According to transition-state theory on r2SCAN+rVV10, the etch step Br2(g) → Br (on a further H) + Br (on a further Si), with the surface's Si-Si and Si-H parted, which frees HBr (the first reaction of Br2 near the Si-Si back bond of (*Si)2SiBr2; once the site has reacted with 1 HBr) on Si(111), with one H on each top Si atom (1.15 nm² cell) (remark: this method missed its lab check on barriers; another bond may react more easily) has a log10 of the rate of crossing the barrier in s⁻¹ (from the gas at 1 Torr, per free site, 25 °C) of -5.3, a log10 of the rate of crossing the barrier in s⁻¹ (from the gas at 1 Torr, per free site, 250 °C) of -2.2, a log10 of the rate of crossing the barrier in s⁻¹ (from the gas at 1 Torr, per free site, 600 °C) of -0.5, a log10 of the rate constant of crossing the barrier in s⁻¹ (from the adsorbed state, 25 °C) of -1.0, a log10 of the rate constant of crossing the barrier in s⁻¹ (from the adsorbed state, 250 °C) of 4.6 and a log10 of the rate constant of crossing the barrier in s⁻¹ (from the adsorbed state, 600 °C) of 7.6.